Simulation summary

According to HSE06, tetragonal BaC2 [I4/mmm] has a calculated lowest direct bandgap of 3.48 eV, a density of 3.88 g/cm3 and an E_compound − E_competing phases of 106 meV atom⁻¹. In the lab, it shows a density of 3.9 g/cm³ (X-ray density).
At the HSE06 level, skutterudite cobalt triarsenide shows a calculated lowest direct bandgap of 0.66 eV. When it is measured, the band gap is 0.25 eV (skutterudite, approximate).